Computed values

When Se substituting for N in AlN (charge state +1, free-carrier scattering neglected, defect concentration 1 × 10²⁰ cm⁻³, T = 300 K, RTA) is calculated with PBEsol (partly with r2SCAN force constants) + T-matrix and Boltzmann transport (remark: the same calculation in r2SCAN missed its lab check on dopants that give free carriers; the defect's scattering is probably a little low), the upper cutoff frequency for 50% of the cumulative phonon thermal conductivity is 4.8 THz and the phonon mean free path ℓ at which the normalised accumulated κ is 50% is 120 nm. When the hcp Ru(0001)/CsCl-type IrAl(110) interface (from bottom to top, 10:5 cell coincidence, strain no more than 2.4%, close-packed rows aligned) is calculated with RPBE (remark: the same calculation in r2SCAN missed its lab check; an idealized interface), the interfacial work of adhesion, IrAl overlayer on Ru is 3.47 J/m2. When the gas-phase reaction SnMe3(hmds) → SnMe3 + hmds (hmds: bis(trimethylsilyl)amido) is calculated with a collision-limit estimate on ωB97M(2)//PBE0-D3(BJ) (remark: not checked against measurements), the upper-limit estimate of log10(k∞ / s⁻¹) at T = 200 °C is -18.4, the upper-limit estimate of log10(k∞ / s⁻¹) at T = 300 °C is -11.5 and the upper-limit estimate of log10(k∞ / s⁻¹) at T = 400 °C is -6.7. We ran HSE06 hybrid DFT on Mo on Hf's site in monoclinic HfO2 in P21/c (net spin 1 μB at charge +1 and 2 μB at charge 0) and found that its (0/+1) defect level above the top of the valence band is 2.61 eV and its (0/+1) defect level below the bottom of the conduction band is 3.11 eV.